Relaxed structures from a DFT study of these cases:
- tetrakis(dimethylamido)hafnium adsorbed on Si0.5Ge0.5(100)-(2×1), with one H on each dimer atom
- the reaction Ge-H* + Hf(NMe2)4 → Ge-Hf(NMe2)3* + HNMe2 (Hf(NMe2)4 = tetrakis(dimethylamido)hafnium) on Si0.5Ge0.5(100)-(2×1), with one H on each dimer atom
- the reaction Si-H* + Hf(NMe2)4 → Si-Hf(NMe2)3* + HNMe2 (Hf(NMe2)4 = tetrakis(dimethylamido)hafnium) on Si0.5Ge0.5(100)-(2×1), with one H on each dimer atom
- the reaction Si-H* + Hf(NMe2)4 → Si-NMe2* + HfH(NMe2)3 (Hf(NMe2)4 = tetrakis(dimethylamido)hafnium) on Si0.5Ge0.5(100)-(2×1), with one H on each dimer atom

They can include metastable forms and reference structures, such as a clean host or a free molecule. Learned potentials proposed many of the starting structures, and made any amorphous part.

A slab (C8Ge28H48HfN4Si28), relaxed in r2SCAN+rVV10 with the first 32 atoms held:
117
Lattice="11.0667 0 0 0 11.0667 0 0 0 32.5" pbc="T T F"
H 3.598 0.842 6.015
H 9.121 0.841 6.005
H 4.704 1.916 6.021
H 10.257 1.954 6.036
H 0.807 3.582 6.037
H 6.372 3.599 6.016
H 1.93 4.685 6.029
H 7.483 4.721 6.046
H 9.133 6.326 6.044
H 3.584 6.371 6
H 4.724 7.489 6.036
H 10.237 7.505 6.044
H 0.831 9.102 6.049
H 6.342 9.119 6.042
H 1.928 10.234 6.016
H 7.467 10.225 6.018
Ge 2.767 0 6.959
Ge 8.3 0 6.959
Si 0 2.767 6.959
Ge 5.533 2.767 6.959
Ge 2.767 5.533 6.959
Si 8.3 5.533 6.959
Si 0 8.3 6.959
Si 5.533 8.3 6.959
Si 1.383 1.383 8.343
Ge 6.917 1.383 8.343
Si 4.15 4.15 8.343
Ge 9.683 4.15 8.343
Si 1.383 6.917 8.343
Si 6.917 6.917 8.343
Ge 4.15 9.683 8.343
Ge 9.683 9.683 8.343
Si 2.725 2.807 9.675
Si 0.048 5.513 9.702
Ge 5.534 5.533 9.723
Ge 2.756 8.276 9.74
Si 8.258 8.302 9.689
Si 5.549 11.048 9.714
Ge 11.064 0.046 9.76
Ge 8.332 2.741 9.786
Ge 4.125 1.39 10.987
Ge 9.661 6.897 10.99
Si 1.367 4.131 11.131
Si 6.934 4.161 11.063
Si 1.398 9.701 11.05
Si 9.713 1.4 11.228
Ge 4.16 6.917 11.223
Ge 6.903 9.665 11.167
Si 2.772 11.057 12.348
Ge 5.539 2.779 12.377
Si 8.278 5.538 12.366
Ge 11.058 8.322 12.357
Si 0.036 2.769 12.574
Ge 2.734 5.483 12.617
Si 5.538 8.302 12.641
Ge 8.336 11.057 12.63
Si 1.462 1.294 13.805
Si 4.08 9.774 13.835
Ge 6.834 1.431 13.941
Ge 9.636 4.236 13.858
Si 6.991 6.841 13.853
Ge 1.285 6.979 13.925
Si 9.779 9.608 13.897
Ge 4.249 4.099 13.965
Si 0.507 10.6 15.041
Si 4.984 0.46 15.106
Ge 3.256 2.189 15.13
Si 10.521 6.055 15.141
Ge 8.806 7.792 15.116
Ge 2.252 8.884 15.111
Ge 7.789 3.31 15.167
Si 6.098 5.094 15.174
H 5.531 7.63 16.338
H 0.181 11.015 16.438
H 5.304 0.043 16.504
H 10.867 5.666 16.541
H 8.402 8.162 16.547
H 2.821 2.507 16.572
H 8.228 2.946 16.598
H 2.623 8.58 16.574
N 5.788 5.592 16.789
C 5.276 6.904 17.116
H 4.183 6.903 17.233
H 7.767 10.477 17.153
H 5.945 3.649 17.573
C 5.581 4.637 17.86
H 4.517 4.545 18.121
H 5.718 7.245 18.062
H 6.67 9.445 18.069
H 9.972 0.008 18.171
C 7.442 10.218 18.173
H 8.287 6.595 18.387
H 6.964 0.043 18.605
H 6.133 4.956 18.752
H 10.954 7.85 18.958
N 8.545 9.749 18.987
C 9.57 10.757 19.142
H 9.176 0.587 19.64
Hf 8.392 7.88 19.736
H 10.398 10.376 19.744
H 0.674 6.561 19.866
C 0.15 7.52 19.975
H 0.86 8.255 20.38
H 4.608 8.028 20.544
H 5.646 9.465 20.475
N 10.027 7.397 20.8
N 6.677 7.669 20.771
H 5.675 5.819 21.041
C 5.511 8.498 20.963
H 7.432 5.75 21.208
C 6.55 6.373 21.411
H 5.316 8.682 22.029
H 10.799 5.956 22.136
C 10.314 6.942 22.138
H 6.453 6.463 22.502
H 9.394 6.867 22.72
H 10.987 7.635 22.663
